Computed values

According to r2SCAN+rVV10, the etch step Br2(g) → Br (on 1 O and 2 Sr) + Br (on 2 Sr) (Br2 breaking its Br-Br bond) on bare SrO-terminated tetragonal SrTiO3(001) (A = 1.21 nm² per surface cell) has a Br···Br separation in the transition state, a bond that is broken of 3.01 angstrom and a lower bound on the imaginary frequency of the transition state of 17 cm^-1.